Calculated properties

Compound, Symmetry, System, Theory, Largest lasting moment of a d shell in the paramagnet [μB], Largest instantaneous moment of a d shell [μB]
MnFe₂Si, Fm3̄m, "cobalt-on-manganese substitution, 1/8 substitution", PBEsol+DMFT, 2.636, 2.990
cubic perovskite SrFeO3, Pm-3m, "Sc substituting for Fe, 1 in 7", PBEsol+DMFT, 3.588, 3.764